HISS+SOC predicts that double perovskite Sr2AlTaO6 in Fm-3m has a computed E_g of 5.94 eV.
sX-LDA predicts that SrRhZn in P4/nmm has a computed E_g of 0.00 eV.
SOGGA gives B-Ta2O5 in C2/c a computed E_g of 3.14 eV. Measurements on Ta2O5 (phase not stated) find a band gap of 4.2 eV (300 K).
OFR2 predicts that LaNi4Ag in F-43m has a computed E_g of 0.00 eV.
hybrid DFT (HSE06) gives cadmium hexafluorozirconate in Fm3̄m (under an applied pressure of 16 GPa) a computed E_g of 8.02 eV.
AM05+SOC gives BaSb in P6̄2m a computed E_g of 0.00 eV.
OFR2 predicts that TiRuRhAl in P4mm has a computed E_g of 0.00 eV.
DFT (LDA) predicts that InAl₃P₂As₂ in P4̄m2 (+1% uniaxial strain parallel to [110]) has a computed E_g of 1.25 eV.
TM predicts that Hf₂CO in I4₁/amd has a computed E_g of 0.00 eV.
hybrid DFT (HSE06) predicts that HfZr₂GeO₈ in P2/m has a computed E_g of 4.05 eV.
PBE0-1/3 predicts that Cu₂ZnHfSe₄ in I4̄ has a computed E_g of 3.50 eV.
hybrid DFT (HSE06) gives GaAl₂As₃ in C222₁ a computed E_g of 2.11 eV.